Calculated properties

With r2SCAN, we obtain for the (11-3) surface of Bi4Sr3O9 in Cc (remark: perhaps lowered by a distortion) an E_surf of 0.57 J/m2.